First-principles data

Calculations on a surface O atom (bonded to Hf, and to Si of the adsorbate; accepting an H bond from O; level with the adsorbate-free surface's top heavy atom) beside the adsorbed product of the step O-SiH2(NEt2)* + H2O → O-SiH2(OH)* + HNEt2 (earlier: SiH2(NEt2)2 binds at O-H and loses NEt2 as HNEt2) on hydroxylated (-111) face of monoclinic-phase HfO₂ bearing 2.3 terminal and 2.3 bridging OH groups per square nanometer (surface coverage 0.76 nm⁻²) with PBEsol ΔSCF on r²SCAN+rVV10 geometries (remark: its lab check passed, but had no case like this; the product may have lower forms) yield an EB(O 1s) (adsorbate-free surface E_vac = 0, calibrated to one experimental line) of 535.41 eV and a ΔBE(O 1s) vs. the substrate peak of 0.06 eV.
With ωB97M-V//ωB97X-D3(BJ), we obtain for the gas-phase dissociative ionization e⁻ + GeMe3(dmp) → GeMe2(dmp) + CH3⁺ + 2 e⁻ (dmp: 3-dimethylaminopropyl) (remark: not checked against measurements) a thermodynamic energy threshold E_thr at 0 K of 13.14 eV.
With r²SCAN ΔSCF on r²SCAN+rVV10 geometries, we obtain for a C atom (in CH3; bonded to 3 H, and to Al of the surface) of reacted SiMe3(NMe2) (split into C4H12NSi (on Al and N) and CH3 (on Al)) on AlN(10-10) (clean surface) (surface coverage 1.08 nm⁻²) (remark: not checked against measurements; other products may be lower) an initial-state shift ΔE_init(C 1s) relative to C bonded to 3 H and Si in a free Me3SiNMe2 molecule of -0.20 eV.
With LAK on r²SCAN geometries, we obtain for α-Ga2O3 (R-3c) with Cl on 4.17% of the O sites (2.6×10²¹ cm⁻³) (periodic array of neutral dopants, at the undoped r2SCAN lattice, no spin-orbit coupling) (remark: not checked against measurements) a Fermi level relative to the conduction band minimum of 1.738 eV.